Calculated properties

When antimony incorporated on the nitrogen sublattice (site 1 of 6) in InGa5N6 [Cm, No. 8] (1 out of 18) is calculated with PBE+D3 (remark: doubtful: it includes the strain energy of another functional's geometry), the substitution energy is 5.7 eV.
We ran PBE+D3(BJ) on AuScSSe [P3m1, No. 156] and found that its ΔEf is -0.9 eV per atom.
When the (100) surface of Ti2Mo2CN [I-4m2] (6.4 Å film) is calculated with GGA-PBE, the D(E) averaged from about 0.2 eV below to about 0.2 eV above EF is 0.826 states/eV per atom.
When a sheet of 2H-SnS2 [P-3m1] (4 layers) is calculated with r2SCAN meta-GGA, the theoretical bandgap is 1.5 eV. Experimentally, SnS2 (P-3m1) has a band gap of 2.27 eV (monolayer).
We ran GGA-PBEsol on the (11-20) facet of PdNi2 [P-3m1, No. 164] (film 5.2 angstroms in thickness) and found that its surface formation energy is 2.2 J m-2.
We ran GGA-PBEsol on the (100) facet of ScCu3 [I4/mmm, No. 139] (film 7.9 angstroms in thickness) (remark: doubtful: it includes the strain energy of another functional's geometry) and found that its surface formation energy is 1.6 J m-2.
When a neutral hafnium vacancy defect in a sheet of HfZrTiSe6 (36-atom supercell) is calculated with revPBE, the work function Φ is 5.8 eV.
We ran r²SCAN+D3(BJ) on the (311) surface of Al [Fm-3m] (6.1 Å film) and found that its work function Φ is 4.3 eV. Experimentally, Al (Fm-3m) has a work function of 4.41 eV.
When 2H-VTe2 [P63/mmc, No. 194] is calculated with rev-vdW-DF2, the lattice parameter a is 3.589 Å, the cell length c is 13.52 Å, the density is 6.745 g/cm³, the avg. NN distance rNN is 2.703 Å and the mean interlayer spacing ⟨d⟩ is 6.758 Å.
When the (11-20) facet of LuF3 [P-3m1, No. 164] (film 7.7 angstroms in thickness) is calculated with PET-OMat-S (machine-learned potential), the surface formation energy is 0.4 J m-2.
When N substituting for O (site 1 of 4) in MgZn3O4 [Cm] (under -2.4% of biaxial strain in the (11-20) plane, 1 in 16) is calculated with GGA-PBEsol, the total magnetization of the cell is 1 μ_B and the largest local spin magnetic moment μ_spin is 0.460 μ_B.
We ran GGA-PBEsol on RhCo [R-3m, No. 166] and found that its D(E) averaged from about 0.2 eV below to about 0.2 eV above EF is 1.509 states/eV per atom, its mean magnitude of the group velocity on the Fermi surface is 3.426 10⁵ m/s, its spin polarisation near the Fermi level is -29.49 % and its largest local spin magnetic moment μ_spin is 1.872 μ_B.
When carbon incorporated on the nitrogen sublattice (next to 5 Hf and 1 Zr) in ordered Hf0.5Zr0.5N [P4/nmm, No. 129] (1 out of 16) is calculated with GGA-PBEsol, the substitution energy is 1.5 eV.
When FePtSi2 [P21, No. 4] is calculated with GGA-PBE, the lattice parameter a is 4.620 Å, the cell length b is 4.687 Å, the cell length c is 4.721 Å, the density is 9.982 g/cm³, the avg. NN distance rNN is 2.430 Å and the cell angle beta (conventional cell) is 91.89 °.
We ran revPBE+D3(BJ) on the (100) facet of Ga3PAs2 [Imm2, No. 44] (film 3.9 angstroms in thickness) (remark: doubtful: it includes the strain energy of another functional's geometry) and found that its surface formation energy is 0.9 J m-2.
We ran PBEsol+D3(BJ) on InP and found that its theoretical bandgap is 0.6 eV. When it is measured, the band gap is 1.35 eV (cubic (-43m)).
When a neutral indium vacancy defect in Cu3In2AlO6 [C2/m, No. 12] (36-atom supercell, referenced to the pure elements) is calculated with r2SCAN meta-GGA, the energy of formation is 5.1 eV.
We ran r2SCAN meta-GGA on the (100) facet of ZrO2 [P42/nmc, No. 137] (film 7.2 angstroms in thickness) (remark: doubtful: the cells may differ in a second way, such as a distortion that only some of them made, so their differences needn't come from the stated change) and found that its surface formation energy is 1.2 J m-2. As measured, ZrO2 (tetragonal, P42/nmc) has a mean surface energy of 0.9 J/m² (powder, nanostructure, surface enthalpy, nanocrystalline, area from XRD crystallite size, oxide melt solution calorimetry).
When neutral rhodium on the iridium site (site 2 of 2) in RhIr3O8 [Cmmm, No. 65] (24-atom supercell) is calculated with RPBE, the D(E) averaged from about 0.4 eV below to about 0.4 eV above EF is 0.474 states/eV per atom.
We ran DFT-LDA on Cu substituting for Co (next to 4 Fe and 8 Ni) in MnFe2Co4Ni5 [Pmmm] (25% Cu) and found that its D(E) averaged from about 0.4 eV below to about 0.4 eV above EF is 1.167 states/eV per atom, its spin polarisation near the Fermi level is -13.62 %, its total magnetization of the cell is 13.79 μ_B and its largest local spin magnetic moment μ_spin is 2.647 μ_B.
When a 2D sheet of MgCd2Cl6 [P-31m, No. 162] (number of layers: 3) is calculated with revPBE+D3(BJ), the ionisation energy is 8.0 eV.
When ordered Cd0.5Hg0.25Zn0.25S [Amm2, No. 38] is calculated with SevenNet-l3i5 (machine-learned potential), the polycrystalline transverse sound velocity is 1.782 km/s and the elastic-constant Debye temperature TD is 204.9 K.
We ran PBE+D3(BJ) on a neutral molybdenum vacancy defect in ordered W0.5Mo0.5SSe [P-6m2, No. 187] (24-atom supercell) and found that its average displacement of first-nearest-neighbor atoms away from the defect site is 0.015 Å and its max. displacement of host atoms is 0.046 Å.
When a 2D sheet of HfNCl [R-3m, No. 166] (1 ML) is calculated with GGA-PBEsol, the electron affinity χ is 4.3 eV.